β-Si<sub>3</sub>N<sub>4</sub> (P6<sub>3</sub>/m), interstitial Fe, charge -2, spin 1, about Cs symmetry, nucleus: Fe with 4 Si at 2.29 to 2.42 Å and 3 N at 2.37 to 2.45 Å, part of the defect and with the most spin; DD-PBE0 on HSE06 geometries (remark: transition-metal guests' couplings missed their lab check; the orbital term is left out, and may be large); ⁵⁷Fe isotropic HFC constant: 23.4 MHz; ⁵⁷Fe dipolar hyperfine parameter A<sub>dip</sub> (A∥ = A<sub>iso</sub> + 2A_dip): 2.02 MHz
rutile (TiO<sub>2</sub>), Fe on the Ti site, charge +2, spin 2, about Cs symmetry, nucleus: Fe with 6 O at 1.76 to 1.91 Å, part of the defect and with the most spin; r2SCAN on HSE06 geometries (remark: transition-metal guests' couplings missed their lab check; the orbital term is left out, and may be large); ⁵⁷Fe isotropic HFC constant: -10.5 MHz; ⁵⁷Fe dipolar hyperfine parameter A<sub>dip</sub> (A∥ = A<sub>iso</sub> + 2A_dip): -0.69 MHz